First-principles data

Pb2ScTaO6 (P4/mmm) / MACE-MPA-0 (machine-learned potential) / V/N: 14 Å^3/atom
SnSi3 (Fmm2) / PET-OMat-S (machine-learned potential) / V/N: 25 Å^3/atom
HfMn6Sn6 (P6/mmm), uniaxial strain ∥ [0001]: +0.75% / DFT (PBEsol) / V/N: 17 Å^3/atom
Sr2PbTiO6 (P4mm) / DFT (PBEsol) / V/N: 14 Å^3/atom